Computed values

According to hybrid DFT (HSE06), NiBiO<sub>4</sub> (I4<sub>1</sub>md, #109) has a magnetization M of 0.17 μB per atom. At the hybrid DFT (HSE06) level, Cs<sub>2</sub>NaTiCl<sub>6</sub> (Fm-3m, #225) shows a magnetization M of 0.10 μB per atom. According to DFT-PBEsol, the (100) surface of NaPrTiO4 (P4/nmm) (7.4 Å film) has a magnetization M of 0.29 μB per atom. According to PBEsol+SOC, UCu2P2 (P-3m1) (remark: doubtful: the run may have ended in a false, metastable or unconverged electronic or spin state) has a magnetization M of 0.00 μB per atom. According to DFT-PBEsol, the (10-10) Fe<sub>5</sub>Sn surface (P-3m1, #164) (film thickness 14.2 Å) has a magnetization M of 1.94 μB per atom. According to HISS, Rb<sub>2</sub>NiCl<sub>5</sub> (I4mm, #107) has a magnetization M of 0.12 μB per atom. According to vdW-DF-C09, the (0001) Fe<sub>3</sub>Si surface (P6<sub>3</sub>/mmc, #194) (film thickness 6.1 Å) has a magnetization M of 1.37 μB per atom. At the hybrid DFT (HSE06) level, the (100) surface of Fe5Co3 (I4/mmm) (4.0 Å film) shows a magnetization M of 2.63 μB per atom. At the optPBE-vdW level, the (010) Mg<sub>2</sub>FeGa<sub>3</sub> surface (Cmcm, #63) (film thickness 8.5 Å) shows a magnetization M of 0.30 μB per atom. At the DFT-PBEsol level, the (110) surface of HoNiBi (F-43m) (4.5 Å film) shows a magnetization M of 1.27 μB per atom. At the HISS level, Fe2PtPdNi2 (P4/mmm) shows a magnetization M of 1.50 μB per atom. According to DFT-PBEsol, a (110)-oriented slab of CeAl (thickness of about 9 Å, with substitution of the outermost Ce by Y) has a magnetization M of 0.29 μB per atom. According to AM05, Co<sub>3</sub>Ni (P-6m2, #187) has a magnetization M of 1.33 μB per atom. At the DFT (r2SCAN) level, LiScTiRuO<sub>6</sub> (P2<sub>1</sub>, #4) shows a magnetization M of 0.20 μB per atom. At the DFT (r2SCAN) level, the (11-20) surface of RuCo2Ni (R3m) (3.8 Å film) shows a magnetization M of 1.54 μB per atom. According to DFT (r2SCAN), FeWO4Cl (P4/nmm) (remark: not the ground state) has a magnetization M of 0.71 μB per atom.